DFT results

## N2 adsorbed on Mo(111)
detailed balance with unit sticking on RPBE//rev-vdW-DF2 results
remark: the same calculation in rev-vdW-DF2 missed its lab check on binding energies
log10 of the desorption rate constant in s⁻¹ (200 °C): 12.0
log10 of the desorption rate constant in s⁻¹ (300 °C): 12.7
log10 of the desorption rate constant in s⁻¹ (400 °C): 13.2

## gaseous MoCl3(OiPr)⁻, anion of: trichloro(isopropoxo)molybdenum
ωB97M-V//ωB97X-D3(BJ) results
ground-state spin multiplicity: 4

## low-density a-SiO2 with one extra Al atom, lowest-energy site per supercell, averaged over supercells
r2SCAN+rVV10 on r2SCAN geometries results
remark: not checked against measurements; the glass is a bond-switching model
transition level above valence band (+1/0): 4.03 eV

## monoclinic HfO2 [P21/c], N on O's site, on the O site with 3 Hf neighbours at a mean 2.08 Å, net spin 1 μB at charge +2 and 0 μB at charge +1, in a metastable form at charge +2
r2SCAN meta-GGA results
remark: one charge is never the lowest (negative U); this method missed its lab check
transition level above valence band (+2/+1): 0.87 eV
transition level below conduction band (+2/+1): 3.72 eV